low-density amorphous InGaZnO$_4$ (5.53 g/cm³), Ga atom (with a share of the trapped electrons; neighbours O at 1.88, 1.91 and 1.93 Å; nearest metal In at 2.62 Å; 3.0 Å from the defect) at interstitial H (charge -1; as a hydroxyl; nearest metals Ga at 2.6 Å, Ga at 2.7 Å, Zn at 2.8 Å, In at 2.9 Å and In at 3.0 Å) by LAK ΔSCF on r²SCAN geometries (remark: not checked against measurements; a learned potential made the glass; metals trap two of the electrons, and in HSE06 such forms are almost never as stable as charge +1; includes a lasting rearrangement of the glass; without the cell's charged background, about 0.2 eV higher per unit of positive charge) → E$_B$(Ga 2p) − ⟨E$_B$(Ga 2p, defect-free film)⟩ -0.31 eV
gas-phase ion-pair formation e⁻ + GeHMe2Cl → GeMe2Cl⁺ + H⁻ + e⁻ by CCSD(T)//ωB97X-D3(BJ) (remark: not checked against measurements) → thermodynamic threshold (T = 0 K) 9.80 eV
o-Hf$_{0.75}$Zr$_{0.25}$O$_2$ (Pca2₁, polar) with 1.56% of O sites vacant and uncompensated, stress-free, one quasi-random Hf24Zr8O63 cell, uniform polarization reversal with the polar and spacer layers swapping roles by PBEsol (remark: not checked against measurements; another path to the same state is lower) → activation barrier for ferroelectric switching 105.4 meV per formula unit
a-InZnO (In:Zn = 5:1), O atom (neighbours In at 2.06 Å (which has 5 O), In at 2.10 Å (5 O), In at 2.18 Å (5 O)), defect-free, quenched sample 2 by r2SCAN (remark: not checked against measurements; a learned potential made the glass) → O 1s binding energy shift in the initial-state approximation, relative to the O mean in the pristine film -0.19 eV
the gas-phase dissociative ionization e⁻ + SiF4(PMe3) → SiF3(PMe3) + F⁺ + 2 e⁻ by PBE0-D3(BJ)//ωB97X-D3(BJ) (remark: not checked against measurements) → thermodynamic threshold (T = 0 K) 23.72 eV
Ru(0001) with a quarter monolayer of atomic oxygen adsorbed at hcp hollows in a (2×2) arrangement, C atom (bonded to 3 H and N; one of 10 alike) of intact adsorbed Ta(NMe2)5, coverage 0.99 per nm² by RPBE ΔSCF on r²SCAN+rVV10 geometries (remark: its lab check passed, but had no case like this; the hole is probably overscreened in this small cell) → C 1s binding energy (referenced to the Fermi level, calibrated to one measured line) 285.67 eV
gas-phase dissociative ionization e⁻ + Mo(NtBu) → Mo + NtBu⁺ (rearranged) + 2 e⁻ by r²SCAN-D4//ωB97X-D3(BJ) (remark: not checked against measurements; a ground state's spin is unsure) → thermodynamic threshold (T = 0 K) 8.77 eV
a-InGaO (In:Ga = 3:1), O atom (bonded to 2 In and 1 Ga at 1.93 to 2.18 Å), defect-free, quenched sample 4 by HSE06 on r²SCAN geometries (remark: such values missed their lab check; a learned potential made the glass) → electric quadrupole coupling constant C_Q of the O-17 nucleus 3.86 MHz
octahedral-to-trigonal-bipyramidal conversion of singlet [ScF$_4$(H$_2$O)$_2$]⁻ into singlet [ScF$_4$(H$_2$O)]⁻ in water, balanced by liquid water by r²SCAN-D4/SMD//B3LYP-D4 with no outer waters (remark: not checked against measurements) → change in standard Gibbs free energy at 25 °C 7.9 kJ mol⁻¹
hydrolytic cleavage of the silicon–oxygen bond of the SiO$_2$ model compound SiF$_3$-OSi(OH)$_3$ facilitated by aqueous NH$_3$, 3 further explicit waters, etchant at 1 mol/L, an alternative to the lowest path found, associative path by r²SCAN-D4/SMD//B3LYP-D4 (remark: this method missed its lab check) → Δ‡G at 25 °C (greatest increase from the reactants or any preceding local minimum) 64.1 kJ mol⁻¹
a regular C-C bond near the interface of SiO2 on the polar faces of 4H-SiC (model 4), 1.1 Å into the 4H-SiC from interface 1, the Si face, (0001), of 4H-SiC against SiO2, total charge 0, reaction: C-C + NH3 → C-NH2 + H-C by r2SCAN (remark: one path at one site in one model; not checked against measurements) → forward reaction barrier 3.14 eV, back-reaction barrier, E$_b$,rev 1.81 eV, ΔE$_{rxn}$ 1.33 eV
an isolated pair of neutral Ne and Al atoms, lowest electronic state found, the interaction energy over the bare nuclei's repulsion by scalar-relativistic r²SCAN (remark: not checked against measurements) → interatomic screening function at 1.5 Å separation 0.00268, interatomic screening function at 1.6 Å separation 0.00202, interatomic screening function at 1.8 Å separation 0.00122, interatomic screening function at 2 Å separation 0.000766, interatomic screening function at 2.2 Å separation 0.000478, interatomic screening function at 2.4 Å separation 0.000285
Si$_3$Ge:Sb (P-4m2, [Sb] = 2.5×10²⁰ cm⁻³, 0.694% of Si sites), ordered alloy, periodic array of neutral dopants, site beside 2 Si and 2 Ge, at the undoped r2SCAN lattice, site symmetry mm2, no spin-orbit coupling by LAK on r²SCAN geometries (remark: not checked against measurements; another form is close in energy, and other methods may prefer it) → impurity potential seen by electrons 0.18 eV from E$_C$ at a crystal momentum transfer of 0.38 Å⁻¹ (rms matrix element × V$_{cell}$) 7 eV Å³
(111) ISF in zb-CdTe$_{0.5}$Se$_{0.5}$ (random alloy), without segregation by r2SCAN → fault-normal expansion 0.009 Å
gaseous PdO2, name: palladium dioxide by ωB97M-V//ωB97X-D3(BJ) (remark: not checked against measurements; a ground state's spin is unsure; spin-contaminated) → vertical IE 10.09 eV, adiabatic ionization energy 10.04 eV, adiabatic electron affinity (AEA) 2.99 eV, anion vertical electron detachment energy (VEDE) 3.00 eV
amorphous phase of In-Ga-Zn-O with 1:1:2 cation stoichiometry, O atom (bonded to 1 Ga and 3 Zn; 3.40 Å from the defect) at an O vacancy (charge 0; the missing O was bonded to 1 In and 2 Zn; nearest metals In at 1.8 Å, Zn at 1.8 Å, Zn at 2.2 Å, Zn at 2.8 Å and In at 3.4 Å) by r2SCAN (remark: not checked against measurements; a learned potential made the glass; with the core hole its sign may differ) → O 1s binding energy shift in the initial-state approximation, relative to the O mean in the pristine film 0.09 eV, initial-state oxygen 1s core-electron binding energy minus that of the same atom without the defect 0.08 eV
*C$_2$H$_4$ → *CH$_2$CH + *H over Mo(111) by rev-vdW-DF2 (remark: this method missed its lab check) → activation barrier relative to the adsorbed reactant 0.69 eV, apparent activation energy relative to the gas-phase reactant -0.87 eV
clean α-Al$_2$O$_3$(0001), surface O atom (bonded to H and 3 Al; 0.1 Å below the adsorbate-free surface's top heavy atom) beside reacted HBr (split into Br (on Al) and H (on O)), coverage 0.73 per nm² by HSE06 ΔSCF on r²SCAN+rVV10 geometries (remark: its lab check passed, but had no case like this; other products may be lower) → O 1s XPS peak position on a binding-energy scale zeroed at the adsorbate-free surface's vacuum level and calibrated with one measured line 537.86 eV, O 1s BE shift from the substrate signal 2.62 eV
gas-phase reaction MoOCl4 + SiCl(OSiH3)3 → Mo(OSi(OSiH3)3)Cl5, second reactant: a molecular model of a chloride; surface modeled: silica by PBE0-D3(BJ)//ωB97X-D3(BJ) (remark: not checked against measurements) → ΔH‡ (298 K, singlet path, vs. separated reactants) 103.4 kJ mol⁻¹
vertical stack of monolayer MoS$_2$ (top) and polar monolayer CuInP$_2$Se$_6$ (bottom), 2×2 on 1×1 cells, the polar layer strained to fit, the polar layer's dipole towards MoS2, which lies on its side with the Cu by HSE06 on r²SCAN+rVV10 geometries (remark: not checked against measurements) → valence band maximum relative to the vacuum above (at Γ in the supercell's folded zone) -6.009 eV, proportion of the valence-band-edge state localised in layer 1 from the bottom 100 %, proportion of the valence-band-edge state localised in layer 2 from the bottom 0.00 %, conduction band minimum relative to the vacuum above (at K in the supercell's folded zone) -4.213 eV, contribution of layer 1 from the bottom to the conduction band minimum 0.00 %, contribution of layer 2 from the bottom to the conduction band minimum 100 %
reaction Ru(chd)(CO)3* → Ru(cyclo[CH2CHCHCHCHCH])(CO)3* + H* on Ru/Si-terminated CsCl-type RuSi(110), chd: 1,3-cyclohexadiene by RPBE//rev-vdW-DF2 (remark: the barrier may be too low, as DFT didn't follow the whole path) → apparent activation energy relative to the gas-phase reactant 1.37 eV
the reaction Al(CH3)2Cl* + CuCl* → Al(CH3)2Cl2* + Cu* on Al-terminated θ-CuAl2(001) by harmonic transition-state theory on rev-vdW-DF2 (remark: this method missed its lab check on barriers; the surface itself rearranges; further bonds break past the saddle) → log10 k$_b$ (s⁻¹ per site, unit coverages) at 300 °C 7.6
gaseous ZnH(SMe), name: hydrido(methanethiolato)zinc by ωB97X-D3(BJ) → energy of zero-point vibrations 1.240 eV, smallest harmonic wavenumber 95 cm⁻¹, max. harmonic vib. freq. 3166 cm⁻¹
gaseous iBu, name: isobutyl radical by binary-encounter-Bethe (BEB) theory on Hartree-Fock orbitals with an ωB97M-V threshold (remark: not checked against measurements) → σ$_{ion}$ (total, electron impact, 10 eV) 0.197 Å², σ$_{ion}$ (total, electron impact, 12 eV) 0.402 Å², σ$_{ion}$ (total, electron impact, 15 eV) 1.17 Å², σ$_{ion}$ (total, electron impact, 20 eV) 3.49 Å², σ$_{ion}$ (total, electron impact, 30 eV) 7.10 Å², σ$_{ion}$ (total, electron impact, 50 eV) 10.2 Å²